Calculated properties

nitrided SiO2 on the (0001) and (000-1) faces of 4H-SiC, C atom (bonded to 1 F at 1.43 Å and 3 Si at 1.90 to 1.96 Å; bonded to the added F; 0.9 Å into the 4H-SiC from the interface at the C face (000-1) of 4H-SiC) at a C dangling bond (backed by three Si) with added F (charge 0; 0.2 Å into the 4H-SiC from the interface at the C face (000-1) of 4H-SiC) in a stack by hybrid DFT (HSE06) (remark: one small model of the interface) -> intrinsic-atomic-orbital (IAO) charge of C (ground state) -0.49 e